First-principles data

We ran r²SCAN with half a core hole on an O atom (neighbours Zn at 1.88 Å (which has 4 O), In at 2.09 Å (5 O), In at 2.13 Å (6 O); 3.49 Å from the defect) at an O vacancy (charge +2; the missing O was bonded to 3 In; nearest metals In at 2.1 Å, In at 2.5 Å, In at 2.8 Å, Zn at 3.0 Å and Zn at 3.3 Å) in amorphous indium zinc oxide with an atomic In:Zn ratio of 2:1 (1 eV broadening, energies calibrated against the measured ZnO peak) (remark: not checked against measurements; a learned potential made the glass; includes a lasting rearrangement of the glass) and found that its oxygen K-edge photoabsorption cross section at peak 1 of 4 is 0.88 Mb, its σ$_{abs}$ at O K-edge peak 2 of 4 is 0.95 Mb, its O K-edge XANES intensity at the top of peak 3 of 4 (as a cross section) is 0.56 Mb and its oxygen K-edge X-ray absorption cross section at peak 4 of 4 is 0.52 Mb.
We ran LAK with a full core hole on r²SCAN geometries on the mean spectrum of 56 random O atoms in amorphous 2:1:3 indium-gallium-zinc oxide (pristine structure, 1 eV smearing, energy scale set by matching the ZnO peak to experiment) (remark: not checked against measurements; a learned potential made the glass) and found that its absorption cross-section at the only O K-edge peak is 0.92 Mb.
When an O atom (neighbours Zn at 2.00 Å (which has 4 O), Zn at 2.03 Å (4 O), In at 2.18 Å (6 O), In at 2.40 Å (6 O)) in amorphous 5:1:6 indium-gallium-zinc oxide (pristine, quenched model 6, 1 eV broadening, energies calibrated against the measured ZnO peak) is calculated with r²SCAN with a full core hole (remark: not checked against measurements; a learned potential made the glass), the oxygen K-edge photoabsorption cross section at peak 1 of 3 is 1.26 Mb, the σ$_{abs}$ at O K-edge peak 2 of 3 is 0.75 Mb and the O K-edge XANES intensity at the top of peak 3 of 3 (as a cross section) is 0.36 Mb.
We ran r²SCAN with a full core hole on an O atom (neighbours Ga at 1.88 Å (which has 5 O), In at 2.01 Å (5 O), In at 2.09 Å (6 O)) in a-InGaZnO$_4$ (cooling rate 270 K/ps) (quenched configuration 8, free of defects, after an energy-lowering rearrangement, broadening width 1 eV, measured ZnO peak used as the energy calibration standard) (remark: not checked against measurements; a learned potential made the glass) and found that its oxygen K-edge photoabsorption cross section at peak 1 of 4 is 0.62 Mb, its σ$_{abs}$ at O K-edge peak 2 of 4 is 0.77 Mb, its O K-edge XANES intensity at the top of peak 3 of 4 (as a cross section) is 0.79 Mb and its oxygen K-edge X-ray absorption cross section at peak 4 of 4 is 0.44 Mb.
We ran r²SCAN with half a core hole on an O atom (neighbours Zn at 1.92 Å (which has 4 O), In at 2.03 Å (5 O), In at 2.08 Å (6 O)) in amorphous indium zinc oxide with an atomic In:Zn ratio of 1:2 (pristine, quenched model 2, 1 eV broadening, energies calibrated against the measured ZnO peak) (remark: not checked against measurements; a learned potential made the glass) and found that its oxygen K-edge photoabsorption cross section at peak 1 of 3 is 0.85 Mb, its σ$_{abs}$ at O K-edge peak 2 of 3 is 0.93 Mb and its O K-edge XANES intensity at the top of peak 3 of 3 (as a cross section) is 0.68 Mb.
When an O atom (neighbours Ga at 1.91 Å (which has 5 O), Zn at 1.98 Å (4 O), Zn at 2.00 Å (5 O), Zn at 2.02 Å (4 O)) in amorphous gallium zinc oxide with an atomic Ga:Zn ratio of 1:1 (pristine, quenched model 8, 1 eV broadening, energies calibrated against the measured ZnO peak) is calculated with r²SCAN with a full core hole (remark: not checked against measurements; a learned potential made the glass), the oxygen K-edge photoabsorption cross section at peak 1 of 3 is 0.99 Mb, the σ$_{abs}$ at O K-edge peak 2 of 3 is 0.92 Mb and the O K-edge XANES intensity at the top of peak 3 of 3 (as a cross section) is 0.61 Mb.
When an O atom (neighbours Ga at 1.82 Å (which has 5 O), In at 2.07 Å (5 O), In at 2.08 Å (6 O)) in amorphous In-Ga oxide (In:Ga = 1:5) (defect-free, quenched sample 5, 1 eV broadening, energy scale calibrated to ZnO's measured peak) is calculated with r²SCAN with a full core hole (remark: not checked against measurements; a learned potential made the glass), the oxygen K-edge photoabsorption cross section at peak 1 of 3 is 1.05 Mb, the σ$_{abs}$ at O K-edge peak 2 of 3 is 0.83 Mb and the O K-edge XANES intensity at the top of peak 3 of 3 (as a cross section) is 0.77 Mb.
When an O atom (neighbours Ga at 1.86 Å (which has 5 O), Ga at 1.90 Å (5 O), Zn at 2.02 Å (5 O)) in amorphous 2:2:1 indium-gallium-zinc oxide (pristine, quenched model 5, 1 eV broadening, energies calibrated against the measured ZnO peak) is calculated with r²SCAN with half a core hole (remark: not checked against measurements; a learned potential made the glass), the oxygen K-edge photoabsorption cross section at peak 1 of 4 is 1.05 Mb, the σ$_{abs}$ at O K-edge peak 2 of 4 is 1.03 Mb, the O K-edge XANES intensity at the top of peak 3 of 4 (as a cross section) is 0.71 Mb and the oxygen K-edge X-ray absorption cross section at peak 4 of 4 is 0.61 Mb.
We ran r²SCAN with half a core hole on an O atom (neighbours Ga at 1.97 Å (which has 5 O), Ga at 1.99 Å (6 O), In at 2.16 Å (6 O), In at 2.17 Å (6 O)) in amorphous In-Ga-Zn oxide (In:Ga:Zn = 1:4:1) (defect-free, quenched sample 4, 1 eV broadening, energy scale calibrated to ZnO's measured peak) (remark: not checked against measurements; a learned potential made the glass) and found that its oxygen K-edge photoabsorption cross section at peak 1 of 4 is 0.86 Mb, its σ$_{abs}$ at O K-edge peak 2 of 4 is 0.77 Mb, its O K-edge XANES intensity at the top of peak 3 of 4 (as a cross section) is 1.00 Mb and its oxygen K-edge X-ray absorption cross section at peak 4 of 4 is 0.57 Mb.
When an O atom (of a hydroxyl; neighbours Zn at 2.00 Å (which has 5 O), In at 2.24 Å (6 O), In at 2.32 Å (6 O); H at 0.990 Å; 0.99 Å from the defect) at interstitial H (charge +1; as a hydroxyl; nearest metals Zn at 2.5 Å, In at 2.8 Å, In at 2.9 Å, In at 3.0 Å and In at 3.0 Å) in amorphous 10:1:1 indium-gallium-zinc oxide (1 eV broadening, energies calibrated against the measured ZnO peak) is calculated with LAK with a full core hole on r²SCAN geometries (remark: not checked against measurements; a learned potential made the glass; the structure isn't a minimum in HSE06; includes a lasting rearrangement of the glass), the oxygen K-edge photoabsorption cross section at peak 1 of 2 is 0.82 Mb and the σ$_{abs}$ at O K-edge peak 2 of 2 is 1.31 Mb.
We ran r²SCAN with half a core hole on an O atom (neighbours Ga at 1.87 Å (which has 4 O), Ga at 1.88 Å (4 O), Zn at 1.93 Å (4 O); 2.53 Å from the defect) at an O vacancy (charge 0; the missing O was bonded to 2 Ga and 1 Zn; nearest metals Ga at 1.6 Å, Ga at 1.6 Å, Zn at 2.3 Å, Ga at 2.9 Å and Ga at 3.2 Å) in amorphous gallium zinc oxide with an atomic Ga:Zn ratio of 5:1 (1 eV broadening, energies calibrated against the measured ZnO peak) (remark: not checked against measurements; a learned potential made the glass) and found that its oxygen K-edge photoabsorption cross section at peak 1 of 5 is 1.00 Mb, its σ$_{abs}$ at O K-edge peak 2 of 5 is 1.17 Mb, its O K-edge XANES intensity at the top of peak 3 of 5 (as a cross section) is 1.09 Mb, its oxygen K-edge X-ray absorption cross section at peak 4 of 5 is 0.65 Mb and its oxygen K-edge X-ray absorption cross section at peak 5 of 5 is 0.48 Mb.
When an O atom (neighbours In at 2.11 Å (which has 5 O), In at 2.12 Å (5 O), In at 2.23 Å (6 O), In at 2.27 Å (6 O); 3.8 Å from the defect) at an O vacancy (charge +2; the missing O was bonded to 3 In; nearest metals In at 1.9 Å, In at 2.1 Å, In at 3.0 Å, In at 3.6 Å and In at 3.7 Å) in amorphous indium zinc oxide with an atomic In:Zn ratio of 5:1 (1 eV broadening, energies calibrated against the measured ZnO peak) is calculated with r²SCAN with half a core hole (remark: not checked against measurements; a learned potential made the glass; includes a lasting rearrangement of the glass), the oxygen K-edge photoabsorption cross section at peak 1 of 3 is 1.14 Mb, the σ$_{abs}$ at O K-edge peak 2 of 3 is 0.86 Mb and the O K-edge XANES intensity at the top of peak 3 of 3 (as a cross section) is 0.53 Mb.
When an O atom (neighbours Ga at 1.91 Å (which has 3 O), Zn at 2.00 Å (4 O), Zn at 2.00 Å (4 O), Zn at 2.17 Å (4 O); 2.48 Å from the defect) at an O vacancy (charge 0; the missing O was bonded to 1 Ga and 3 Zn; nearest metals Ga at 1.4 Å, Zn at 1.7 Å, Zn at 2.0 Å, Zn at 2.3 Å and Zn at 3.4 Å) in amorphous Ga-Zn oxide (Ga:Zn = 1:5) (1 eV broadening, energy scale calibrated to ZnO's measured peak) is calculated with r²SCAN with half a core hole (remark: not checked against measurements; a learned potential made the glass), the oxygen K-edge photoabsorption cross section at peak 1 of 2 is 1.24 Mb and the σ$_{abs}$ at O K-edge peak 2 of 2 is 0.86 Mb.
We ran LAK with a full core hole on r²SCAN geometries on an O atom (neighbours In at 2.02 Å (which has 5 O), In at 2.05 Å (5 O), Zn at 2.09 Å (5 O), Zn at 2.33 Å (5 O); 2.54 Å from the defect) at an O vacancy (charge +2; the missing O was bonded to 3 In and 1 Zn; nearest metals Zn at 1.8 Å, In at 2.5 Å, In at 2.7 Å, In at 2.7 Å and Zn at 3.0 Å) in amorphous indium zinc oxide with an atomic In:Zn ratio of 1:1 (1 eV broadening, energies calibrated against the measured ZnO peak) (remark: not checked against measurements; a learned potential made the glass; includes a lasting rearrangement of the glass) and found that its oxygen K-edge photoabsorption cross section at peak 1 of 4 is 0.73 Mb, its σ$_{abs}$ at O K-edge peak 2 of 4 is 0.83 Mb, its O K-edge XANES intensity at the top of peak 3 of 4 (as a cross section) is 0.65 Mb and its oxygen K-edge X-ray absorption cross section at peak 4 of 4 is 0.41 Mb.
We ran LAK with a full core hole on r²SCAN geometries on an O atom (neighbours Ga at 1.88 Å (which has 4 O), In at 2.14 Å (6 O), In at 2.23 Å (5 O), Ga at 2.24 Å (5 O)) in amorphous In-Ga-Zn oxide (In:Ga:Zn = 3:2:1) (defect-free, quenched sample 2, 1 eV broadening, energy scale calibrated to ZnO's measured peak) (remark: not checked against measurements; a learned potential made the glass) and found that its oxygen K-edge photoabsorption cross section at peak 1 of 3 is 1.24 Mb, its σ$_{abs}$ at O K-edge peak 2 of 3 is 0.76 Mb and its O K-edge XANES intensity at the top of peak 3 of 3 (as a cross section) is 0.44 Mb.
When an O atom (neighbours Ga at 1.83 Å (which has 4 O), Zn at 1.92 Å (4 O), Zn at 1.92 Å (4 O); 3.45 Å from the defect) at an O vacancy (charge +2; the missing O was bonded to 4 Zn; nearest metals Zn at 2.2 Å, Zn at 2.5 Å, Zn at 2.6 Å, Ga at 3.3 Å and Ga at 3.6 Å) in amorphous 1:1:2 indium-gallium-zinc oxide (1 eV broadening, energies calibrated against the measured ZnO peak) is calculated with r²SCAN with half a core hole (remark: not checked against measurements; a learned potential made the glass), the oxygen K-edge photoabsorption cross section at peak 1 of 2 is 1.28 Mb and the σ$_{abs}$ at O K-edge peak 2 of 2 is 0.54 Mb.